* alpha-Al2O3 (space group R-3c), vanadium (V, which isn't a vacancy) on Al's site, charge -1, spin 3/2, about C3 symmetry, nucleus: Al with 6 O at 1.81 to 1.98 Å, 3.52 Å from the atom with the most spin, mean of 3 alike: PBEsol on HSE06 geometries (remark: the isotropic part lacks core polarization) a_iso(²⁷Al) 4.98 MHz, ²⁷Al anisotropic hyperfine constant b (A∥ = a + 2b) 0.56 MHz